Calculated properties

Al8NbPt6 (P-31m), far configuration
functional: r2SCAN+SOC
remark: doubtful: it includes the strain energy of another functional's geometry
interaction energy of the pair (negative for attraction): -0.131 eV

In2CuPd3 (110) surface (P4/mmm), 9.2 Å thick film
functional: HSE06 hybrid DFT
work function: 4.58 eV